Computed values

ZrS (P4/nmm), -2% uniaxial strain along [100]; PBEsol; density of states within about 0.2 eV of the Fermi level: 0.654 states/eV per atom; mean Fermi velocity: 4.967 10⁵ m/s; energy relative to the unstrained cell: 1.785 meV/atom; uniaxial stress, positive in tension: -1.857 GPa
Y4Sr4Ba (I4/mmm, #139), on the lattice of BaSr4Ca4; TM; density of states within about 0.2 eV of the Fermi level: 2.471 states/eV per atom
B11 AuTi; r2SCAN+rVV10; density of states within about 0.2 eV of the Fermi level: 0.493 states/eV per atom; mean Fermi velocity: 4.225 10⁵ m/s
Al2Ru2Pr2C (C2/m, #12); HSE03; density of states within about 0.2 eV of the Fermi level: 0.460 states/eV per atom; spin polarisation near the Fermi level: -0.94 %; largest spin moment on one atom: 1.973 μB
Mo2Al3 (I4/mmm), -1.2% biaxial strain in the (001) plane; HSE06; density of states within about 0.2 eV of the Fermi level: 0.333 states/eV per atom; energy relative to the unstrained cell: 4.464 meV/atom; mean in-plane stress, positive in tension: -3.820 GPa
In2Ir2La (I4/mmm, #139); rev-vdW-DF2; density of states within about 0.2 eV of the Fermi level: 0.544 states/eV per atom
VRu7 (P-6m2); r2SCAN+rVV10; density of states within about 0.2 eV of the Fermi level: 0.968 states/eV per atom
AuPdV (Pmmm, #47), +1% uniaxial strain along [001]; OFR2; density of states within about 0.2 eV of the Fermi level: 0.748 states/eV per atom
Ge2TeSe6 (C2/m), -0.8% biaxial strain in the (010) plane; HSE06; density of states within about 0.2 eV of the Fermi level: 0.078 states/eV per atom
Ga4InP2N2Sb (Cm, #8), at 2.5 GPa; mBEEF; density of states within about 0.2 eV of the Fermi level: 0.105 states/eV per atom
Al2TeS (P4/mmm), on the lattice of Hg2TeS; r²SCAN; density of states within about 0.2 eV of the Fermi level: 0.358 states/eV per atom; mean Fermi velocity: 8.667 10⁵ m/s
CsCl-type GaNi; r2SCAN+SOC; density of states within about 0.2 eV of the Fermi level: 0.416 states/eV per atom
PtTaHf2Si4 (Pmm2, #25); LDA; density of states within about 0.2 eV of the Fermi level: 0.552 states/eV per atom
Sn3Pt2 (R-3c, #167); LDA (remark: doubtful); density of states within about 0.2 eV of the Fermi level: 0.369 states/eV per atom
Ru2YGeSi (I4mm, #107); PBEsol+SOC; density of states within about 0.2 eV of the Fermi level: 0.544 states/eV per atom
Pt2Ni3Co5 (Amm2, #38); r²SCAN; density of states within about 0.2 eV of the Fermi level: 0.879 states/eV per atom; spin polarisation near the Fermi level: -68.06 %; largest spin moment on one atom: 2.092 μB